hybrid DFT (HSE06) run on tetragonal ordered Mg0.5Hg0.25Zn0.25Se (I-42m) finished: calculated minimum vertical gap between the valence and conduction bands = 2.09 eV, density = 5.00 g/cm³, energy relative to the most stable decomposition products = 11 meV/atom
hybrid DFT (HSE06) run on rhombohedral Cu2MgP2S6 (R3) finished: calculated minimum vertical gap between the valence and conduction bands = 3.67 eV
r²SCAN0 run on rhombohedral PdPtF6 (R-3) finished: calculated minimum vertical gap between the valence and conduction bands = 4.93 eV, density = 6.59 g/cm³, energy relative to the most stable decomposition products = -105 meV/atom
hybrid DFT (HSE06) run on orthorhombic MgAl2GeN4 (Pmn21) finished: calculated minimum vertical gap between the valence and conduction bands = 4.87 eV, calculated Eg^SOC = 4.87 eV, density = 3.90 g/cm³, energy relative to the most stable decomposition products = 6 meV/atom
hybrid DFT (HSE06) run on Mn2Te3O8 (C2/c) finished: calculated minimum vertical gap between the valence and conduction bands = 3.47 eV
DFT (r2SCAN) run on Ca3Al2Si3O12 (Ia-3d) finished: calculated minimum vertical gap between the valence and conduction bands = 5.87 eV
hybrid DFT (HSE06) run on orthorhombic Na2CdCl4 (Pbam) finished: calculated minimum vertical gap between the valence and conduction bands = 5.15 eV, calculated Eg^SOC = 5.11 eV
hybrid DFT (HSE06) run on AgMg2GaS4 (I-42m) finished: calculated minimum vertical gap between the valence and conduction bands = 3.38 eV, calculated Eg^SOC = 3.31 eV
hybrid DFT (HSE06) run on SrZn2As2 (Pnma) finished: calculated minimum vertical gap between the valence and conduction bands = 1.11 eV
hybrid DFT (HSE06) run on monoclinic SrCaMgSi2O7 (P21) finished: calculated minimum vertical gap between the valence and conduction bands = 6.67 eV, calculated Eg^SOC = 6.31 eV
hybrid DFT (HSE06) run on rhombohedral Ag3NSeO3 (R3c) finished: calculated minimum vertical gap between the valence and conduction bands = 1.97 eV, calculated Eg^SOC = 1.80 eV
hybrid DFT (HSE06) run on monoclinic NaHgI3 (C2/c) finished: calculated minimum vertical gap between the valence and conduction bands = 2.52 eV
hybrid DFT (HSE06) run on triclinic ordered Mg2Zr0.5Ti2.5O8 (P1) finished: calculated minimum vertical gap between the valence and conduction bands = 4.73 eV
hybrid DFT (HSE06) run on rhombohedral Y6RuO12 (R-3) finished: calculated minimum vertical gap between the valence and conduction bands = 1.08 eV, calculated Eg^SOC = 1.08 eV
hybrid DFT (HSE06) run on monoclinic Pb4(CO3)Br6·H2O (P21/m) finished: calculated minimum vertical gap between the valence and conduction bands = 3.98 eV
hybrid DFT (HSE06) run on orthorhombic KTiTaO5 (Pnma) finished: calculated minimum vertical gap between the valence and conduction bands = 4.83 eV